Calculated properties

With scalar-relativistic PBE0, we obtain for the Na–Zr pair (neutral atoms, isolated) (lowest electronic state found, classical scattering by the repulsive part of the potential, by centre-of-mass energy) (remark: not checked against measurements) a transport cross section at 100 eV of 3.45 Å², a transport cross section at 300 eV of 1.90 Å², a transport cross section at 1000 eV of 0.945 Å² and a transport cross section at 3000 eV of 0.435 Å².
With RPBE//r²SCAN+rVV10, we obtain for the removal of one surface atom as CCl4(g) on 4H-SiC(0001), with one H on each top Si atom, after adsorbing 4.1 HCl per nm² (0.98 nm² cell) (remark: not checked against measurements; a rebuilt layer, which a real surface needn't reach; an upper bound; on the hexagonally stacked one of this polytype's two terraces) a minimum removal energy over the sites sampled, any ligands coming from the surface of 9.66 eV.
With DFT-r2SCAN, we obtain for an In atom (bonded to 6 O at 2.10 to 2.45 Å) in a-InGaZnO4 model prepared by cooling at 270 K/ps (defect-free, quenched sample 6) (remark: such values missed their lab check, which had only other elements; a learned potential made the glass) a ¹¹⁵In nuclear quadrupole coupling constant (C_Q) of -238 MHz and an electric field gradient asymmetry parameter of 0.35.
Calculations on the Ti–La pair (neutral atoms, isolated) (lowest electronic state found, relative to the separate atoms) with scalar-relativistic ωB97M-V (remark: not checked against measurements) yield an E_int at R = 0.3 Å of 7830.8 eV, an E_int at R = 0.35 Å of 5289.1 eV, an E_int at R = 0.4 Å of 3731.8 eV, an E_int at R = 0.45 Å of 2706.0 eV, an E_int at R = 0.5 Å of 1962.0 eV and an E_int at R = 0.6 Å of 1062.3 eV.
Calculations on the surface reaction SiFCH3* → SiCH3* + F* on the Ni-terminated δ-Ni2Si(100) surface (axes b < a < c) with harmonic transition-state theory on r²SCAN+rVV10//rev-vdW-DF2 (remark: the same calculation in rev-vdW-DF2 missed its lab check on barriers) yield a log10 of the forward rate coefficient in s⁻¹ at 200 °C of 3.1, a log10 of the forward rate coefficient in s⁻¹ at 300 °C of 4.9, a log10 of the forward rate coefficient in s⁻¹ at 400 °C of 6.2 and a log10 of the reverse rate constant in s⁻¹ at 300 °C, per site at unit coverages of 8.0.
With ωB97M-V//ωB97X-D3(BJ), we obtain for the gas-phase dissociative ionization e⁻ + BF3(PMe3) → BF2(PMe3) + F⁺ + 2 e⁻ (remark: not checked against measurements) a thermodynamic energy threshold E_thr at 0 K of 24.41 eV.
With r²SCAN+rVV10, we obtain for FE HfO2(111) (Pca2_1) between Si-terminated CoSi2(111) plates with no voltage across them (6 cation planes thick, fluorite-type CoSi2 strained to fit the film, abrupt single-domain model, polarization counted from cubic fluorite) (remark: this method missed its lab check; the electrode is strained by up to 5.3%; includes any change in the interface's bonding) a Φ_n(P away from electrode) − Φ_n(P toward electrode) of -0.29 eV, a ferroelectric modulation of the electron barrier height after scaling to a thick film (polarisation away from minus towards the electrode) of -0.26 eV and an effective screening length of -0.036 Å.
With HSE06 on r²SCAN+rVV10 geometries, we obtain for wurtzite AlN with Lu on 8.33% of the cation sites (stress-free, one quasi-random Al44Lu4N48 cell, lowest unconstrained path found for polarization reversal in 48 formula units) a theoretical E_gap (at the transition state) of 4.68 eV.
With RPBE on r²SCAN geometries, we obtain for slip by 1/2[1-10] on (110) in HfC in Fm-3m (remark: not checked against measurements) an unstable stacking energy, atoms relaxed only perpendicular to the fault plane of 2121 mJ/m².
Calculations on the transition state of the gas-phase reaction Si(CH3)2(N(CH3)2)2 + Si(NH2)4 → Si(CH3)2(NH2)(N(CH3)2) + Si(NH2)3(N(CH3)2) (singlet path, step 1 of 2; second reactant: a molecular model of an amino group; surface modeled: silicon nitride) with ωB97X-D3(BJ) yield a Si···N separation for the longer bond made in the reaction of 2.67 Å and a Si–N bond order (Mayer) for the longer of the bonds formed in the reaction of 0.11.
Calculations on an added oxygen atom in amorphous MoN (mean over cells, without zero-point energy) with DFT-r2SCAN (remark: not checked against measurements; an unconverged hop may be higher; leaves out a cell with no converged saddle; for H in metallic glasses such barriers are mostly above the measured ones; a learned potential made the glass) yield an energy barrier to permeation per permeating atom measured from gas-phase O2 (S = 1) of -0.56 eV.
Calculations on gaseous MoCl4(NMe2) (name: tetrachloro(dimethylamido)molybdenum) with ωB97M-V//ωB97X-D3(BJ) yield a cation energy change on optimisation from the neutral molecule's geometry of -0.28 eV and an anion relaxation energy (E_relaxed − E_neutral geometry) of -0.29 eV.
With PBEsol (partly with r²SCAN force constants) + T-matrix and Boltzmann transport, we obtain for In on Al's site in AlSb in F-43m (neutral, 1e20 defects/cm³) (remark: the same calculation in r2SCAN missed its lab check) a mean phonon-defect scattering rate at 0.5 THz (mass perturbation only) of 0.048 ns⁻¹, a mean phonon-defect scattering rate at 1 THz (mass perturbation only) of 1.6 ns⁻¹, a mean phonon-defect scattering rate at 1.5 THz (mass perturbation only) of 32 ns⁻¹, a mean phonon-defect scattering rate at 2 THz (mass perturbation only) of 19 ns⁻¹ and a mean phonon-defect scattering rate at 3 THz (mass perturbation only) of 4.9 ns⁻¹.
With ωB97M-V/SMD//B3LYP-D4, we obtain for the first transition state in the aqueous oxidation of the Ge-Ge bond of GeH2(OH)-GeH3 (a cluster model of germanium) by peracetic acid (3 further explicit waters, etchant at 1 mol/L, multistep oxidation; at this point: Ge-O forms and 4 H transfers) a Ge-Ge WBO (bond to leaving group) of 0.96, an IAO-derived charge of the germanium center of 0.67 e, an IAO-derived partial atomic charge on the Ge being displaced of 0.24 e and a Wiberg index of the developing Ge···O bond of 0.28.
Calculations on aluminum (110) surface, bare before adsorption, with 1.1 × 10¹⁴ Cl atoms/cm² adsorbed (0.90 nm² cell) with r²SCAN+rVV10 (remark: from a provisional projection) yield a mean ICOHP in the starting surface of the aluminum–aluminum back bonds that remain intact, surface Al subsequently bonded to 1 added Cl of -2.21 eV and a post-modification mean ICOHP of surviving Al-Al back bonds at surface Al bonded to 1 added Cl of -1.92 eV.
With CCSD(T)//PBE0-D3(BJ), we obtain for the gas-phase reaction GaMe2(NiPr2) → GaMe2(NHiPr) + propene (remark: not checked against measurements) a one-step enthalpy of the transition state relative to the reactants at 298 K of 276.7 kJ/mol.
Calculations on gaseous SnCl3(OH)⁻ (doublet, anion of: trichloro(hydroxo)tin) with ωB97X-D3(BJ) yield a Hirshfeld charge on Sn of 0.37 e, a lowest Hirshfeld (stockholder) charge at any one chlorine centre of -0.40 e, a most positive chlorine Hirshfeld atomic charge of -0.32 e, an OH group charge (Hirshfeld) of -0.29 e, a Hirshfeld spin population on the Sn atom of 0.47 and a least positive Hirshfeld spin population of any chlorine atom of 0.09.
Calculations on a Zn atom (bonded to 4 O; 3.95 Å from the defect) at an O vacancy holding one H (charge -1; as H on metal; the missing O was bonded to 2 Ga and 1 Zn; nearest metals Ga at 1.6 Å, Zn at 2.0 Å, In at 3.0 Å, Zn at 3.2 Å and Zn at 3.4 Å) in amorphous oxide with a metal composition of In:Ga:Zn = 1:1:2 with DFT-r2SCAN (remark: such values missed their lab check; a learned potential made the glass; it may ionize in a larger cell; metals trap two of the electrons, and in HSE06 such forms are almost never as stable as charge +1; includes a lasting rearrangement of the glass) yield a ⁶⁷Zn NQCC (C_Q) of -15.5 MHz and an electric field gradient asymmetry parameter of 0.56.
With HSE06 on r²SCAN geometries, we obtain for an In atom (neighbours O at 2.05, 2.09, 2.12 and 2.17 Å; nearest metal Ga at 3.00 Å; 2.14 Å from the defect) with the most spin in its sphere at an O vacancy (charge +1; the missing O was bonded to 3 In and 1 Ga; nearest metals Ga at 2.1 Å, In at 2.1 Å, In at 2.3 Å, In at 2.5 Å and Ga at 3.3 Å) in amorphous In-Ga oxide (In:Ga = 1:1) (remark: a learned potential made the glass; this form is never the stable one in HSE06) a local s spin magnetization inside the PAW sphere of 0.084 electrons, a p spin population ρ_p inside the atom's PAW sphere of 0.068 electrons and a local d spin magnetization in the PAW sphere of 0.009 electrons.
Calculations on the gas-phase reaction TiHCl3 → TiCl3 + H with a collision-limit estimate on ωB97M(2)//PBE0-D3(BJ) (remark: not checked against measurements) yield an upper-bound log10 k(p→∞) at 200 °C, with k in s⁻¹ of -7.1, an upper-bound log10 k(p→∞) at 300 °C, with k in s⁻¹ of -3.0 and an upper-bound log10 k(p→∞) at 400 °C, with k in s⁻¹ of -0.1.
Calculations on Pca2₁ Hf0.5Zr0.5O2 with 6.25% Gd on cation sites, compensated by vacancies on 1.56% of O sites ((111) film at -1% biaxial strain, one quasi-random Hf15Zr15Gd2O63 cell, lowest unconstrained path found for polarization reversal in 32 formula units) with r²SCAN+rVV10 (remark: 4f levels left out) yield a volume per cation at the transition state of 33.64 Å³ and a theoretical E_gap (at the transition state) of 4.11 eV.
Calculations on the second intermediate in the aqueous cleavage of the Si-Si bond of Si(OH)3-SiH3 (a cluster model of silicon) by NH2O⁻ (3 further explicit waters, etchant at 1 mol/L, associative path; at this point: with the bond broken and a new group on the center) with ωB97M-V/SMD//B3LYP-D4 yield an IAO-derived charge of the silicon center of 1.93 e and an IAO-derived partial atomic charge on the Si being displaced of -0.27 e.
Calculations on the reaction CH3CH* → CH2CH* + H* on Si-terminated Mo5Si3(110) with harmonic transition-state theory on optB88-vdW//rev-vdW-DF2 (remark: the same calculation in rev-vdW-DF2 missed its lab check on barriers) yield a log10 of the forward rate coefficient in s⁻¹ at 200 °C of 3.7, a log10 of the forward rate coefficient in s⁻¹ at 300 °C of 5.2, a log10 of the forward rate coefficient in s⁻¹ at 400 °C of 6.3 and a log10 of the reverse rate constant in s⁻¹ at 300 °C, per site at unit coverages of 4.0.
Calculations on diffusion of the Si vacancy along the (101) twin boundary in MnP-type NiSi with DFT-r2SCAN (remark: not checked against measurements) yield a diffusion barrier along [010] of 0.81 eV, a diffusion barrier along [-101] of 0.79 eV, a minimum migration barrier over directions, relative to the bulk value of -0.17 eV and a migration barrier in the easiest direction minus the bulk's, plus the segregation energy of -0.10 eV.
With DFT-HSE06, we obtain for the Cu_i–N_O center in α-quartz silica (charge -1, spin 1/2, about C1 symmetry, nucleus: O with 2 Si at 1.60 to 1.74 Å and 1 Cu at 2.36 Å, 2.36 Å from the atom with the most spin) (remark: this charge is never the stable one) an isotropic part of the ¹⁷O hyperfine tensor of -161 MHz, an anisotropic ¹⁷O hyperfine coupling constant b (A∥ = a + 2b) of -26.4 MHz, a nuclear quadrupole coupling constant of ¹⁷O of -4.36 MHz, an asymmetry parameter η of 0.42, a Voronoi spin population of the atom of 0.168 electrons and an integrated s spin density inside the atomic PAW sphere of 0.018 electrons.
With ωB97M-V//ωB97X-D3(BJ), we obtain for the gas-phase dissociation MoCpF⁺ → MoF + Cp⁺ (remark: not checked against measurements) a dissociation energy at 0 K of 5.64 eV.
Calculations on the gas-phase reaction SnH3F → SnH2 + HF with transition-state theory on CCSD(T)//PBE0-D3(BJ) (remark: not checked against measurements) yield a log10 k∞ (s⁻¹) at 200 °C of -9.9, a log10 k∞ (s⁻¹) at 300 °C of -5.8 and a log10 k∞ (s⁻¹) at 400 °C of -2.8.
With r²SCAN+rVV10 on rescaled rev-vdW-DF2 geometries, we obtain for hafnium incorporated at one Si lattice site 3.1 Å beneath the Si-terminated (111) surface of TiSi2 (C54) (axes a < b < c) (remark: the same calculation in rev-vdW-DF2 missed its lab check on pure metals; the clean surface is partly reconstructed) a ΔE_sub (Hf from Hf(s), Si to Si(s)) of 0.70 eV and a ΔE_seg (this site minus the equivalent site at 4.4 Å depth) of -0.50 eV.
With r²SCAN+rVV10, we obtain for a C atom (bonded to 3 H and C; one of 2 alike) of intact adsorbed acetone on clean Rh(111) (coverage 1.01 per nm²) a d_min(C–H) of 1.09 Å, a maximum C–H bond length of 1.10 Å, a r(C-C) of 1.51 Å and a height relative to the topmost heavy atom of the surface before adsorption of 2.8 Å.
With DD-PBE0 on HSE06 geometries, we obtain for the Cl_i–S_Si center in c-silicon (charge 0, spin 1/2, about Cs symmetry, nucleus: Cl with 1 Si at 2.09 Å, part of the defect, 2.76 Å from the atom with the most spin) a C_Q(³⁵Cl) of -37.0 MHz and a Voronoi spin population of the atom of 0.026 electrons.
Calculations on the gas-phase reaction ZrCl3(NiPr2) → ZrCl3(NHiPr) + propene with CCSD(T)//PBE0-D3(BJ) (remark: not checked against measurements) yield a one-step enthalpy of the transition state relative to the reactants at 298 K of 278.1 kJ/mol.
With DFT-HSE06, we obtain for P_F in trigonal yttrium oxyfluoride (remark: a charge may not be stable; the host's gap may be too narrow) a (0/1−) CTL above the VBM of 4.12 eV, a (0/1−) CTL below the CBM of 2.51 eV, a (1−/2−) CTL above the VBM of 4.17 eV and a (1−/2−) CTL below the CBM of 2.46 eV.